Calculated properties

ordered GaAs0.25P0.75 in P-43m, (100) slab, terminated by half a plane of AsP, with 2 Ga beneath, from the bulk band edges
functional: HSE06
electron affinity: 3.8 eV

Ca6Sb2AsP in P2_1/c, La(Ca), Wyck. 4e, frac. coords 0.14 0.19 0.44, defect's lowest-energy growth limit
functional: r2SCAN+rVV10 with HSE06 band edges
formation energy with Fermi level in mid gap: 0.56 eV

chromium dinitride in P6_3/mmc, (0001) slab, N-terminated, with Cr beneath, from the bulk band edges
functional: r²SCAN
electron affinity: 6.2 eV

SrSnO3 in Imma, (011) surface, ending in Sr over 2 O, from the bulk band edges
functional: r²SCAN
electron affinity: 2.6 eV